* trigonal PdPtSbCd (P3m1): PET-MAD-S 1.6 (machine-learned potential) shear modulus (VRH average) 25.64 GPa, VRH Young's modulus 71.33 GPa, single-crystal elastic constant C11 129.3 GPa, single-crystal elastic constant C12 110.1 GPa, single-crystal elastic constant C13 83.34 GPa, single-crystal elastic constant C33 173.0 GPa
* cubic PbTiO3 (Pm-3m), using the PbZrO3 cell parameters: optB88-vdW shear modulus (VRH average) 53.06 GPa, VRH Young's modulus 130.4 GPa, single-crystal elastic constant C11 119.0 GPa, single-crystal elastic constant C12 60.71 GPa, single-crystal elastic constant C44 79.15 GPa [observed: unstrained PbTiO3 (P4mm): Young's modulus 81 GPa (298 K); unstrained PbTiO3 (cubic paraelectric, Pm-3m): C11 234 GPa (783 K), C44 62 GPa (783 K)]
* hexagonal KZn4SbO3 (P-6m2): MACE-MPA-0 (machine-learned potential) shear modulus (VRH average) 25.36 GPa, VRH Young's modulus 65.37 GPa, single-crystal elastic constant C11 113.5 GPa, single-crystal elastic constant C12 58.37 GPa, single-crystal elastic constant C13 23.57 GPa, single-crystal elastic constant C33 62.63 GPa
* cubic Na3Au (Fm-3m): PET-OMat-S (machine-learned potential) shear modulus (VRH average) 5.19 GPa, VRH Young's modulus 14.27 GPa, single-crystal elastic constant C11 20.51 GPa, single-crystal elastic constant C12 18.47 GPa, single-crystal elastic constant C44 12.82 GPa, isotropic Poisson ratio (VRH) 0.376
* tetragonal TeO2 (P4_2/mnm): r2SCAN+D3(BJ) shear modulus (VRH average) 49.13 GPa, VRH Young's modulus 134.1 GPa, single-crystal elastic constant C11 185.0 GPa, single-crystal elastic constant C12 151.8 GPa, single-crystal elastic constant C13 140.5 GPa, single-crystal elastic constant C33 274.9 GPa [observed: TeO2 (P41212): Young's modulus 45 GPa; TeO2 (paratellurite, P41212): shear modulus 19 GPa (298 K, isotropic average)]
* tetragonal Al2AsSb (P-4m2), using the Ga2AsSb cell parameters: PBE+D3 shear modulus (VRH average) 34.06 GPa, VRH Young's modulus 85.61 GPa, single-crystal elastic constant C11 110.5 GPa, single-crystal elastic constant C12 22.30 GPa, single-crystal elastic constant C13 43.27 GPa
* rhombohedral TiBiO3 (R-3): PBE+D3(BJ) shear modulus (VRH average) 25.58 GPa, VRH Young's modulus 60.42 GPa, single-crystal elastic constant C11 78.87 GPa, single-crystal elastic constant C12 32.83 GPa, single-crystal elastic constant C13 3.14 GPa
* trigonal SiSSe (P3m1): LDA shear modulus (VRH average) 31.31 GPa, VRH Young's modulus 76.41 GPa, single-crystal elastic constant C11 192.8 GPa, single-crystal elastic constant C12 44.97 GPa, single-crystal elastic constant C13 11.19 GPa
* CdSc2SnO6 (P-6m2): LDA shear modulus (VRH average) 31.68 GPa, VRH Young's modulus 88.81 GPa, single-crystal elastic constant C11 233.8 GPa, single-crystal elastic constant C12 199.5 GPa, single-crystal elastic constant C13 109.9 GPa, single-crystal elastic constant C33 149.5 GPa
* monoclinic CdZnW2O8 (P2): MACE-MPA-0 (machine-learned potential) shear modulus (VRH average) 39.41 GPa, VRH Young's modulus 106.3 GPa, isotropic Poisson ratio (VRH) 0.349, longitudinal acoustic velocity (polycrystalline average) 4.772 km/s, transverse elastic wave velocity in the polycrystal 2.299 km/s, θ_D from the mean sound velocity 331.5 K
* antiperovskite Ca3SnO: optB86b-vdW shear modulus (VRH average) 50.50 GPa, VRH Young's modulus 118.2 GPa, single-crystal elastic constant C11 120.0 GPa, single-crystal elastic constant C12 29.70 GPa, single-crystal elastic constant C44 54.41 GPa
* tetragonal Sc4InN5 (I4/mmm): SevenNet-l3i5+D3(BJ) (machine-learned potential) shear modulus (VRH average) 125.4 GPa, VRH Young's modulus 312.1 GPa, single-crystal elastic constant C11 380.9 GPa, single-crystal elastic constant C12 116.8 GPa, single-crystal elastic constant C13 118.4 GPa, single-crystal elastic constant C33 361.2 GPa
* trigonal MoSSe (P-3m1): GFN1-xTB (tight binding) (remark: doubtful: it relaxed to a cell whose proportions differ from the given one's by over 8%) shear modulus (VRH average) 21.22 GPa, VRH Young's modulus 55.35 GPa, single-crystal elastic constant C11 137.5 GPa, single-crystal elastic constant C12 38.24 GPa, single-crystal elastic constant C13 12.95 GPa
* hexagonal BaPtIn (P-6m2): PET-MAD-S 1.6 (machine-learned potential) shear modulus (VRH average) 11.64 GPa, VRH Young's modulus 32.50 GPa, single-crystal elastic constant C11 88.40 GPa, single-crystal elastic constant C12 79.72 GPa, single-crystal elastic constant C13 29.46 GPa, single-crystal elastic constant C33 57.31 GPa
* tetragonal HfZrO4 (P-4m2): PBEsol shear modulus (VRH average) 75.01 GPa, VRH Young's modulus 199.9 GPa, single-crystal elastic constant C11 387.1 GPa, single-crystal elastic constant C12 234.4 GPa, single-crystal elastic constant C13 68.18 GPa
* w-BN: PET-OMAD-S (machine-learned potential) shear modulus (VRH average) 360.6 GPa, VRH Young's modulus 813.9 GPa, single-crystal elastic constant C11 881.5 GPa, single-crystal elastic constant C12 163.5 GPa, single-crystal elastic constant C13 47.20 GPa, single-crystal elastic constant C33 1008 GPa [observed: BN (cubic, F-43m): shear modulus 405 GPa (polycrystal, 298 K, binderless sintered, grain size 2-12 um); BN (hexagonal, P63/mmc): Young's modulus 84 GPa (ceramic, hot-pressed, parallel direction)]